harmonic transition-state theory on r2SCAN+rVV10//rev-vdW-DF2 predicts that splitting of chemisorbed HF into fluorine and hydrogen adatoms on Rh(111) pre-covered by fluorine at 13.9 atoms/nm² (simulation cell of 1.01 nm² in the surface plane) (remark: the same calculation in rev-vdW-DF2 missed its lab check on clean surfaces' barriers; the slab's lower magnetic state isn't used) has a log10 of the reactive sticking coefficient at 300 °C, neglecting site blocking by the layer of -18.9.

harmonic transition-state theory on RPBE//rev-vdW-DF2 predicts that the reaction Ru(CH2CHCH2)2(cod)* → Ru(CH2CHCH2)(CH2CCH2)(cod)* + H* on Ru(0001) (cod: 1,5-cyclooctadiene) (remark: it probably has a faster way to split) has a common logarithm of the reaction probability per molecule striking the surface from the gas at 300 °C of -15.9.

harmonic transition-state theory on optB88-vdW//rev-vdW-DF2 predicts that the elementary step MoO2Cl2* → MoO2Cl* + Cl* on H-covered Mo(321) with 10.8 preadsorbed H atoms per nm² (simulation cell of 1.11 nm² in the surface plane) (remark: the same calculation in rev-vdW-DF2 missed its lab check on clean surfaces' barriers; the layer rearranges into a higher form than its reference, and a lower one may exist; may be too fast, as any rise to the separated fragments isn't counted) has a log10 of the reactive sticking coefficient at 300 °C, neglecting site blocking by the layer of 0.0.

harmonic transition-state theory on r2SCAN+rVV10//rev-vdW-DF2 gives O2(ads) → 2 O(ads) on Ir(111) with 5.8 preadsorbed O atoms per nm² (simulation cell of 1.03 nm² in the surface plane) (remark: the same calculation in rev-vdW-DF2 missed its lab check on clean surfaces' barriers; any barrier to entering the layer is left out) a log10 of the reactive sticking coefficient at 300 °C, neglecting site blocking by the layer of 0.0.